DFT results

hexagonal GdInO3
functional: r2SCAN
crystal density: 7.38 g/cc
energy relative to the most stable decomposition products: -5 meV per atom
atomisation energy per atom: 5.78 eV per atom

tetragonal Hf11N16Sn [P-4]
functional: r2SCANh
magnetic moment per atom: 0.0 μB per atom